Q: What does TM give for NiPdZr4 (No. 123)?
A: The N(E) within ~0.2 eV of EF is 0.827 states/eV per atom.

Q: What does r²SCAN give for β-BMo (No. 63) (+3.6% biaxial strain in the (100) plane, other dimensions held)?
A: The N(E) within ~0.2 eV of EF is 0.471 states/eV per atom, the average Fermi velocity is 5.712 10⁵ m/s, the strain-induced change in total energy is 58.71 meV atom⁻¹ and the average of the two in-plane principal stresses (tension taken as positive) is 23.31 GPa.

Task: estimate the GGA-PBEsol result for Al4NAs2Bi (I-4).
Answer: N(E) within ~0.2 eV of EF 0.131 states/eV per atom

Task: estimate the N12 result for EuVNiAs2 (I-4m2).
Answer: N(E) within ~0.2 eV of EF 0.729 states/eV per atom, spin polarisation near the Fermi level 47.94 % and highest spin moment of any atom 6.615 μ_B

Task: estimate the HSE result for PtV2 (No. 69).
Answer: N(E) within ~0.2 eV of EF 0.815 states/eV per atom and average Fermi velocity 4.233 10⁵ m/s

Task: estimate the WC result for Ni2TaAl3 (Cmmm) (on the lattice of Ti2TaAl3).
Answer: N(E) within ~0.2 eV of EF 0.628 states/eV per atom

Q: What does GGA-PBEsol give for CoMnNiTl (No. 216) (on the lattice of MnCoNiSn)?
A: The N(E) within ~0.2 eV of EF is 0.502 states/eV per atom, the average Fermi velocity is 4.362 10⁵ m/s, the spin polarisation near the Fermi level is -9.76 % and the highest spin moment of any atom is 3.362 μ_B.

Q: What does LDA give for C2Nb4SSeTe2 (No. 8) (+1.5% biaxial strain in the (100) plane, other dimensions held)?
A: The N(E) within ~0.2 eV of EF is 0.195 states/eV per atom.

Q: What does optPBE-vdW give for CdPb2SnTe4 (No. 99)?
A: The N(E) within ~0.2 eV of EF is 0.120 states/eV per atom.

Task: estimate the OFR2 result for Mn3Nb2Si (No. 166).
Answer: N(E) within ~0.2 eV of EF 0.843 states/eV per atom, spin polarisation near the Fermi level 61.19 % and highest spin moment of any atom 1.246 μ_B

Q: What does r²SCAN give for AlCuZr2 (No. 47)?
A: The N(E) within ~0.2 eV of EF is 0.689 states/eV per atom, the average Fermi velocity is 4.558 10⁵ m/s, the direction-averaged Drude plasma frequency is 5.021 eV and the (ρλ)_avg over directions is 10.54 10⁻¹⁶ Ω m².

Q: What does HSE give for InNbTi (No. 107)?
A: The N(E) within ~0.2 eV of EF is 0.849 states/eV per atom and the average Fermi velocity is 3.159 10⁵ m/s.